Relaxed structures from a DFT study of La on Mg's site in MgZnSe2 (P-4m2)

They can include metastable forms and reference structures, such as a clean host or a free molecule. Learned potentials proposed many of the starting structures, and made any amorphous part.

A periodic cell (1 La, 11 Mg, 24 Se and 12 Zn atoms, charge +1), relaxed in DD-RSH-CAM:
48
Lattice="-4.0806 -8.1612 -5.8158 4.0806 -8.1612 5.8158 -8.1612 4.0806 5.8158" pbc="T T T"
La -4.067 -8.162 -5.783
Zn -6.187 -6.079 -2.823
Se -2.029 -12.298 -1.483
Se -6.116 -8.163 -1.52
Se -2.04 -8.159 -1.537
Se -6.084 -4.034 -1.483
Se -2.006 -4.022 -1.468
Mg -8.148 -8.163 -0.006
Mg -4.069 -8.135 -0.025
Mg -8.074 -4.063 0.034
Mg -4.053 -4.076 0.018
Se -4.049 -10.182 1.446
Se -0.034 -10.171 1.479
Se -0.048 -6.151 1.486
Se -8.166 -6.123 1.5
Se -4.091 -6.119 1.497
Se -8.164 -2.022 1.517
Se -4.077 -2.034 1.512
Se 0.013 -14.038 1.693
Se 0.001 -2.285 1.697
Zn -6.079 -10.134 2.809
Zn -2.056 -10.189 2.896
Zn -6.118 -6.118 2.896
Zn -2.07 -6.124 2.904
Zn -6.116 -2.046 2.908
Zn -10.123 -6.17 2.982
Zn -2.118 -2.097 2.996
Zn -10.119 -1.985 2.995
Se -5.888 -12.241 4.135
Se 1.836 -8.165 4.147
Se -6.136 -8.167 4.285
Se -2.108 -8.163 4.287
Se -6.127 -4.083 4.293
Se -6.101 0.002 4.298
Se -2.075 -4.129 4.351
Mg -4.113 -8.159 5.808
Mg -0.101 -8.189 5.792
Mg -8.153 -8.087 5.796
Mg -8.166 -4.078 5.784
Mg -4.116 -4.095 5.827
Mg -0.01 -4.086 5.806
Mg -8.125 -0.075 5.801
Se 0.05 -6.152 7.276
Se -4.08 -6.131 7.329
Se -4.085 -2.043 7.314
Zn -6.154 -6.178 8.638
Zn -1.992 -6.192 8.637
Zn -6.16 -1.989 8.632

A periodic cell (1 La, 11 Mg, 24 Se and 12 Zn atoms, charge -1), relaxed in DD-RSH-CAM with forces of up to 0.11 eV/Å left:
48
Lattice="-4.0806 -8.1612 -5.8158 4.0806 -8.1612 5.8158 -8.1612 4.0806 5.8158" pbc="T T T"
La -4 -8.129 -5.563
Zn -6.275 -5.971 -2.777
Se -2.068 -4.141 -1.551
Se -1.995 -12.266 -1.484
Se -6.087 -8.125 -1.506
Se -1.967 -8.186 -1.393
Se -6.281 -3.997 -1.332
Mg -0.078 -4.117 -0.102
Mg -4.06 -4.033 -0.056
Mg -4.035 -12.239 0.013
Mg -0.001 -12.175 0.046
Mg -8.102 -8.095 0.024
Mg -4.041 -8.093 -0.003
Mg -8.427 -3.972 0.176
Se -4.058 -10.161 1.464
Se -0.037 -10.162 1.54
Se -4.053 -6.061 1.508
Se -0.001 -6.083 1.471
Se -3.947 -2.011 1.509
Se -8.05 -6.115 1.56
Se -7.88 -1.898 1.574
Se 0.052 -2.358 1.737
Se -0.115 -13.932 1.812
Zn -10.068 -3.016 2.158
Zn -6.098 -10.148 2.828
Zn -2.013 -6.094 2.885
Zn 1.981 -10.297 2.959
Zn -2.072 -10.231 2.953
Zn -10.063 -6.083 2.979
Zn -6.04 -6.115 2.954
Zn -2.026 -2.078 3.019
Zn -5.932 -1.965 2.971
Se -6.025 -12.276 4.041
Se 1.925 -8.122 4.16
Se -6.117 -8.187 4.34
Se -2.07 -8.128 4.272
Se -6.063 -4.051 4.33
Se -2.037 -4.117 4.387
Se -6.073 0.072 4.379
Mg -4.062 -8.152 5.829
Mg -0.035 -8.179 5.758
Mg -8.089 -4.066 5.857
Mg -4.074 -4.079 5.872
Se -0.005 -6.158 7.273
Se -4.16 -6.12 7.319
Se -4.082 -1.994 7.295
Zn -2.072 -6.213 8.594
Zn -6.141 -1.974 8.662

A periodic cell (1 La, 11 Mg, 24 Se and 12 Zn atoms, net moment 1 μB), relaxed in DD-RSH-CAM:
48
Lattice="-4.0806 -8.1612 -5.8158 4.0806 -8.1612 5.8158 -8.1612 4.0806 5.8158" pbc="T T T"
La -4.015 -8.13 -5.321
Zn -6.268 -5.997 -2.799
Se -6.083 -8.155 -1.574
Se -2.049 -8.157 -1.581
Se -1.975 -12.317 -1.473
Se -6.263 -3.999 -1.385
Se -2.026 -4 -1.439
Mg -4.061 -8.153 -0.042
Mg -8.4 -4.065 0.048
Mg -4.126 -4.071 -0.017
Se -4.053 -10.197 1.443
Se -0.028 -10.133 1.494
Se -8.112 -6.151 1.47
Se 0.002 -6.176 1.476
Se -4.045 -6.123 1.468
Se -8.157 -2.015 1.508
Se -4.067 -2.025 1.478
Se -0.044 -13.824 1.835
Se 0.028 -2.456 1.804
Zn -6.121 -10.202 2.782
Zn -2.06 -10.216 2.912
Zn -6.074 -6.138 2.864
Zn -2.022 -6.137 2.888
Zn -6.102 -2.034 2.866
Zn -10.06 -6.197 2.952
Zn -2.132 -2.128 2.976
Zn -10.117 -1.943 2.966
Se -6.141 -12.267 4.106
Se -6.103 -8.197 4.248
Se 2.08 -8.151 4.2
Se -2.006 -8.167 4.292
Se -6.133 -4.091 4.255
Se -6.111 0.016 4.263
Se -2.081 -4.151 4.362
Mg -4.064 -8.199 5.75
Mg 0.079 -8.172 5.745
Mg -4.056 0.009 5.739
Mg -8.098 -8.053 5.79
Mg -8.172 -4.079 5.753
Mg -4.14 -4.12 5.812
Mg 0.019 -4.09 5.784
Mg -8.118 -0.089 5.784
Se -4.089 -2.027 7.225
Se -4.134 -6.18 7.256
Se 0.011 -6.143 7.263
Zn -2.069 -6.16 8.591
Zn -6.14 -6.125 8.677
Zn -6.1 -2.038 8.65

A periodic cell (12 Mg, 24 Se and 12 Zn atoms), relaxed in DD-RSH-CAM with forces of up to 0.13 eV/Å left:
48
Lattice="-4.0806 -8.1612 -5.8158 4.0806 -8.1612 5.8158 -8.1612 4.0806 5.8158" pbc="T T T"
Mg -4.083 -8.152 -5.781
Zn -6.159 -6.106 -2.885
Zn -2.049 -6.104 -2.882
Se -2.03 -12.254 -1.493
Se -6.129 -8.159 -1.507
Se -2.044 -8.164 -1.502
Se -6.133 -4.068 -1.49
Se -2.05 -4.066 -1.478
Mg -4.078 -12.241 -0.001
Mg 0.01 -12.243 0.013
Mg -4.086 -8.164 -0.004
Mg -0.002 -8.164 -0.001
Mg -8.203 -4.081 0.007
Mg -4.091 -4.084 0.018
Mg -0.003 -4.075 0.017
Se -0.013 -14.278 1.536
Se -4.089 -10.204 1.51
Se -0.007 -10.191 1.519
Se -8.167 -6.129 1.501
Se -4.077 -6.129 1.515
Se 0.005 -6.131 1.515
Se -8.187 -2.041 1.509
Se -4.088 -2.041 1.519
Se -0.001 -2.032 1.529
Zn -6.138 -10.216 2.901
Zn -2.051 -10.194 2.908
Zn 2.028 -10.198 2.925
Zn -10.184 -6.134 2.925
Zn -6.123 -6.135 2.905
Zn -2.033 -6.126 2.914
Zn -2.052 -2.052 2.925
Zn -6.14 -2.041 2.907
Se -6.148 -12.243 4.313
Se -6.126 -8.177 4.305
Se -2.03 -8.165 4.314
Se 2.042 -8.158 4.323
Se -6.127 -4.091 4.301
Se -2.047 -4.089 4.321
Se -6.141 -0.001 4.306
Mg -4.083 -8.174 5.805
Mg 0.009 -8.161 5.826
Mg -4.1 -4.095 5.813
Mg -4.093 -0.003 5.805
Se -4.106 -6.135 7.318
Se -0.022 -6.116 7.33
Se -4.09 -2.047 7.31
Zn -2.072 -6.122 8.72
Zn -6.113 -2.044 8.728
